DFT results

Q: What does r²SCAN+rVV10 with HSE06 band edges give for rock-salt InTe (100) deposited on rhombohedral SrZrN2 (10-14) (remark: this method failed a lab check: a barrier's change between two metals on one substrate)?
A: The electron barrier is 0.69 eV and the hole barrier is 0.46 eV.

Q: What does r²SCAN+rVV10 with HSE06 band edges give for the Rh (111)/PbO (001) interface?
A: The electron barrier is 0.82 eV.

Task: estimate the r²SCAN result for Ge in place of Si at the interface of CoSi2(110) on Si(110) (1.59×10¹⁴ per cm²) (remark: an idealized interface; this method failed its lab check).
Answer: electron barrier 0.33 eV and hole barrier 0.45 eV

Task: estimate the r²SCAN+rVV10 with HSE06 band edges result for hexagonal FeSn (0001) deposited on cubic CdTe (111)B (remark: this method failed a lab check: a barrier's change between two metals on one substrate).
Answer: electron barrier 0.46 eV and hole barrier 0.83 eV